Calculations on Y₂AgO₂ in #69 with DFT (r2SCAN) yield a lattice parameter a of 5.524 Å, a b of 5.525 Å, a unit cell dimension c of 11.93 Å, a calculated density of 5.796 g/cc, a ⟨dNN⟩ of 2.456 Å and an average distance from Y to its 4 nearest neighbors of 2.231 Å.
With hybrid DFT (HSE06), we obtain for RhCu₂Ga in #123 (uniaxially strained by +1% along [110]) a min. optical phonon freq. at Γ (imag. as negative) of 142.6 cm⁻¹.
Calculations on Mo₃Ir in #223 (at p = 5 GPa) with SCAN yield a D(E) averaged from about 0.2 eV below to about 0.2 eV above EF of 0.952 states/eV per atom.
Calculations on LuCuSi in P63mc (+1% biaxial strain in the (0001) plane) with hybrid DFT (HSE06) (remark: without LO-TO splitting) yield a highest Γ-point phonon frequency of 308 cm⁻¹.
With hybrid DFT (HSE06), we obtain for Ga₃N₂As in #186 (remark: doubtful: it includes the strain energy of another functional's geometry) an E_form of -0.20 eV per atom.
Calculations on HfAuIn in F-43m with DFT (r2SCAN) yield a V/N of 22.1 Å^3/atom.
With PET-MAD-S 1.6 (machine-learned potential), we obtain for Hf3InB in Pm-3m a min. optical phonon freq. at Γ (imag. as negative) of 108.9 cm⁻¹.
With TASK, we obtain for B₅N₄P in #82 (remark: doubtful) an average electron effective mass of 0.35 m0.
With DFT (r2SCAN), we obtain for TaGeSi in #107 a bulk resistivity × MFP, basal plane of 11.88 10⁻¹⁶ Ω m² and a c-axis resistivity scaling figure of merit (ρ0λ) of 16.50 10⁻¹⁶ Ω m².
With DFT (PBEsol), we obtain for Cu2ZnSiS4 in Pc (+2.4% biaxial strain in the (100) plane, other dimensions held) a min. optical phonon freq. at Γ (imag. as negative) of 70.23 cm⁻¹, a ⟨ε∞⟩ of 7.776 and a n_avg (long-wavelength limit, mean over directions) of 2.788.
With DFT (PBEsol), we obtain for half-Heusler LiZnAs in #216 (uniaxially strained by -2% along [110]) an E(ε) − E(0) of 2.704 meV per atom and a σ (uniaxial, tension positive) of -2.288 GPa.
With hybrid DFT (HSE06), we obtain for InAl₃P₂Sb₂ in #38 a V/N of 25.9 Å^3/atom.
Calculations on Ti₂Cu₃Ag in #187 with DFT (r2SCAN) yield a calculated density of 7.805 g/cc, a ⟨dNN⟩ of 2.491 Å, a lattice parameter a of 4.338 Å, a unit cell dimension c of 5.148 Å, an average distance from Cu to its 11 nearest neighbors of 2.682 Å and an average distance from Ag to its 11 nearest neighbors of 2.700 Å.
With PET-OMat-S (machine-learned potential), we obtain for Ni₅AuSn₆ in #148 a GH of 34.65 GPa, a Young's modulus E in the Hill approximation of 93.75 GPa, a frequency of the highest optical mode at Γ in the computed cell of 244.9 cm⁻¹, an enthalpy of mixing ΔH_mix from the P63/mmc end members AuSn and NiSn of 10.25 meV per atom, a Hill-averaged Poisson ratio of 0.353 and a longitudinal sound velocity vl (polycrystalline) of 4.105 km/s.
With DFT (LDA), we obtain for Cd₂HgS₃ in #156 a V/N of 24.1 Å^3/atom.
Calculations on MgLu2Al7 in P-4m2 with PET-OMat-S (machine-learned potential) yield an E_form of -0.16 eV per atom.